Calculated properties

HSE06 run on a regular Si-Si bond near the interface of SiO2 on Si(001) (model 2), 1.9 Å into the Si from interface 1, total charge 0, reaction: Si-Si + NH3 → Si-NH2 + H-Si (remark: one path at one site in one model; an end point may not be fully relaxed; not checked against measurements) finished: energy of the final state with respect to the neutral site plus free NH3 = 0.17 eV